Simulation summary

[r²SCAN] W3NiB3 (Cmcm): net magnetic moment μ = 0.0 μB per atom
[r²SCAN] ScHfPd6 (P4/mmm, No. 123): net magnetic moment μ = 0.0 μB per atom
[r²SCAN] Ba2UAs3 (C2/m): net magnetic moment μ = 0.0 μB per atom
[revTPSS] Mn3Al4 (I4/mmm, No. 139) (remark: the magnetic order is undecided): net magnetic moment μ = 0.1 μB per atom
[r²SCAN] Sr4Ga3Ge (Amm2): net magnetic moment μ = 0.0 μB per atom
[r2SCAN+D4] As2Se (P-3m1, No. 164): net magnetic moment μ = 0.0 μB per atom
[r2SCANh] CdAlSbTe (R3m, No. 160): net magnetic moment μ = 0.0 μB per atom
[HSEsol] Ba2ZnTeO6 (R-3m, No. 166): net magnetic moment μ = 0.0 μB per atom
[r²SCAN] CuNiSbS3 (P212121): net magnetic moment μ = 0.0 μB per atom
[HSE06+D3] BiSbTe3 (R3m, No. 160): net magnetic moment μ = 0.0 μB per atom
[r²SCAN] PdGeF6 (R-3): net magnetic moment μ = 0.0 μB per atom
[r²SCAN] LuNbC2 (R-3m, No. 166): net magnetic moment μ = 0.0 μB per atom